1. Cs4Ce3YS8 (R-3m): r²SCAN+rVV10 me* (∥ ab) 0.64 m_e, electron mass parallel to the c-axis 0.68 m_e
2. Li2MnBr5 (Cm): r²SCAN+U+rVV10 electron effective mass along [010] 0.36 m_e, effective electron mass at 8° to the a direction 2.0 m_e, me* at 8° from the ab-plane normal 25 m_e
3. Ba2ThP2N6 (R-3m): DFT (r2SCAN) me* (∥ ab) 0.66 m_e, electron mass parallel to the c-axis 0.65 m_e